r2SCAN with HSE06's shift gives Ga0.07Ge0.1Sb0.53Se0.3 glass (remark: a learned potential made the glass; this method failed a lab check: Tauc gap, between like materials) a theoretical Tauc gap of 0.364 eV. r2SCAN+rVV10 predicts that silicon-carbon-nitrogen-hydrogen glass (6 at.% Si, 63 at.% C, 8 at.% N and 23 at.% H, 2.161 g/cm3) (remark: a learned potential made the glass) has a Young's modulus of 180 GPa, a mean coordination of 3.25, a mean bond length of 1.510 Å, a formation energy of 0.148 eV/atom and a pressure of 2.6 GPa. r2SCAN+rVV10 predicts that amorphous Al55Si28Hf17 oxide (remark: a learned potential made the glass) has a density of 4.153 g/cm³, a Young's modulus of 123 GPa, a mean coordination of the cations of 4.71, a mean bond length of 1.836 Å and a formation energy of -3.21 eV/atom. DFT (r2SCAN) gives amorphous As42Sb7S38Se13 (remark: a learned potential made the glass) a static dielectric constant of 12.2. r2SCAN+rVV10 gives Si0.84Y0.16O1.92 glass (remark: a learned potential made the glass) a density of 2.766 g/cm³, a Young's modulus of 73.8 GPa, a mean coordination of the cations of 4.32, a mean bond length of 1.771 Å and a formation energy of -3.10 eV/atom. r2SCAN with HSE06's shift gives Ge0.37S0.63 glass (remark: a learned potential made the glass; this method failed a lab check: Tauc gap, between like materials) a theoretical Tauc gap of 2.31 eV. DFT (r2SCAN) predicts that amorphous Si71Sr16Y13 oxide (remark: a learned potential made the glass) has a static dielectric constant of 6.91. r2SCAN with HSE06's shift gives Ge0.35As0.26S0.39 glass (remark: a learned potential made the glass; this method failed a lab check: Tauc gap, between like materials) a theoretical Tauc gap of 0.980 eV.